DFT results

r2SCAN on r2SCAN+rVV10 geometries predicts that a surface Zn atom (bonded to 2 O, and to 2 F of the adsorbate; 0.1 Å below the adsorbate-free surface's top heavy atom) beside reacted MoF6 (split into F5MoO (with O from the slab, on Zn) and F (on Zn)) on clean wz-ZnO(101̄0) surface (adsorbed at an areal density of 0.75/nm²) (remark: other products may be lower) has a Bader charge of Zn (ground state) of 1.36 e and a Bader charge of Zn (with the core hole, counting its charge) of 1.97 e.